| crystal | case | method | remark | result |
|---|---|---|---|---|
| amorphous In-Ga oxide (In:Ga = 1:1) | O atom (bonded to 3 In and 1 Ga at 1.88 to 2.36 Å) (the higher in coupling of 2 such), defect-free, quenched sample 7 | r²SCAN | such values missed their lab check; a learned potential made the glass | oxygen-17 quadrupolar coupling C_Q 3.91 MHz; asymmetry parameter η of the electric field gradient tensor 0.68 |
| SiO2(101) (α-cristobalite, 4.9 single silanols/nm²) | band of the rock of CH3 bonded to two Al (mixed with the Si-O stretch of OH bonded to Al and Si; the higher in wavenumber of 2 such; one mode per cell) at the reacting site after the step O-SiMe3* + Al2Me6 → O-Al2Me5* + SiMe4 (earlier: SiMe3(NMe2) binds at O-H and loses NMe2 as HNMe2), 1.6 nm² cell | r2SCAN+rVV10 | the product may have lower forms | share of the assigned vibration in the band 42 % |
| the aqueous conversion of [Hf(C6H4O2)(H2O)6]²⁺ (dodecahedral, singlet, ligand bound by 2 phenolic O) to [Hf(C6H4O2)(H2O)5]²⁺ (capped trigonal prismatic, singlet, ligand bound by 2 phenolic O) | balanced by liquid water; ligand, in any protonation state: catecholate | LC-ωPBE-D3(BJ)/SMD//B3LYP-D4 with no outer waters | not checked against measurements | ΔG⦵ at 25 °C -5.0 kJ/mol |
| sublimation 1/2 Al2(C8H15N2)2(Et)4(s) → AlC12H25N2(g) (C8H15N2 has SMILES CCC(C)N=C1CCC[N-]1) | molecular crystal, space group P21/c, 2 formula units per primitive cell | rev-vdW-DF2 | this method missed its lab check on differences between like compounds | ZPE correction to the sublimation energy -7.0 kJ/mol |